Calculated properties

Compound	Space group	Case	Method	Remark	Result
trigonal Mg6Rh2Pt	P-3m1, no. 164	-	SCAN	-	density of states within about 0.2 eV of the Fermi level 0.270 states/eV per atom
1T-HfSe2	P-3m1, no. 164	uniaxial strain ∥ [0001]: +3%, transverse dimensions constant	r2SCAN+D3(BJ)	-	hole mass (harmonic mean over directions) 0.276 m_e; energy relative to the unstrained cell 2.016 meV/atom; uniaxial stress, positive in tension 0.867 GPa
rhombohedral Pd3Pt2Ni3	R3m, no. 160	pressurized to 4 GPa	DFT-PBEsol	-	change in volume -1.678 %
Pd7Cu	I4/mmm	-	SevenNet-l3i5 (machine-learned potential)	-	shear modulus (Hill average) 50.26 GPa; Young's modulus (Hill average) 136.3 GPa; elastic constant C11 190.9 GPa; elastic constant C12 142.3 GPa; elastic constant C13 141.4 GPa; elastic constant C33 189.8 GPa
RhPt2AlGa	Cmmm	-	DFT-r2SCAN	-	volume 14.6 Å³/atom
cubic PuSi3	Pm-3m, no. 221	-	DFT-HSE06	not the ground state	volume 16.7 Å³/atom
trigonal GaAl6BN8	P3m1, no. 156	in the unit cell of InAl6BN8	DD-r2SCANH	-	calculated band gap 5.42 eV
Cr	Im-3m	+4.5% shear strain between [001] and [110]	ADP (force field)	-	energy relative to the unstrained cell 8.767 meV/atom; shear stress 5.734 GPa
tetragonal Ni4Pd3	I4/mmm, no. 139	in the unit cell of Ni4Ag3	DFT (LDA)	-	magnetic moment 0.49 μB/atom
monoclinic CrO2Cl2	P21, no. 4	-	MACE-MPA-0+D3(BJ) (machine-learned potential)	-	volume 21.6 Å³/atom
tetragonal Ni2CuAl	P4/mmm, no. 123	-	EAM (force field)	doubtful: it relaxed to a cell whose proportions differ from the given one's by over 8%	volume 12.5 Å³/atom
monoclinic ordered PbCuCrTe0.5S2.5	Pm, no. 6	-	DFT-r2SCAN	-	magnetic moment 0.50 μB/atom